Calculated properties

| Formula | Case | Theory | Remark | Result |
|---|---|---|---|---|
| amorphous indium gallium oxide with an atomic In:Ga ratio of 2:1 | In atom (bonded to 5 O at 2.06 to 2.17 Å), defect-free, quenched sample 6 | r2SCAN | such values missed their lab check, which had only other elements; a learned potential made the glass | C_Q(¹¹⁵In) -267 MHz; η_Q 0.49 |
| Si dangling bond (backed by three O) with added H near the interface of SiO2 on Si0.75Ge0.25(001) strained to Si | 3.6 Å into the amorphous SiO2 from interface 2 | r2SCAN | one site in one model; a lower structure may be missing; the same calculation in HSE06 missed its lab check | energy required to remove the H atom to a free neutral atom at fixed defect charge 0 4.21 eV; binding energy relative to an isolated H atom (positive if bound) with the Fermi level at the valence band maximum of Si₀.₇₅Ge₀.₂₅ 4.21 eV; binding energy relative to an isolated H atom with the Fermi level at midgap of Si₀.₇₅Ge₀.₂₅ (positive = bound) 4.21 eV; BE w.r.t. free H atom (positive = bound, E_F at Si₀.₇₅Ge₀.₂₅ CB edge) 4.21 eV |
| Mg-Hf co-doped h-BN-like AlN (8.33% Mg, 8.33% Hf of cation sites), constrained to be planar | clamped to the wurtzite phase's (0001) plane at -3% biaxial strain, one quasi-random Al40Mg4Hf4N48 cell | r²SCAN+rVV10 | - | effective coordination number of aluminum 3.2; average first-shell bond length of Al 1.771 Å; effective coordination number of magnesium 3.5; average first-shell bond length of Mg 1.912 Å; effective coordination number of hafnium 3.8; average first-shell bond length of Hf 1.964 Å |
| InGaZnO₄ in a low-density amorphous state at 4.75 g/cm³ | O atom (bonded to 3 In and 1 Zn; 3.91 Å from the defect) at an O vacancy (charge +2; the missing O was bonded to 1 In, 1 Ga and 2 Zn; nearest metals Zn at 1.9 Å, Ga at 2.2 Å, In at 2.6 Å, Zn at 2.7 Å and Zn at 3.0 Å) | r2SCAN | such values missed their lab check; a learned potential made the glass; includes a lasting rearrangement of the glass | ¹⁷O quadrupole coupling C_Q (eQV_zz/h) 2.73 MHz; η_Q 0.37 |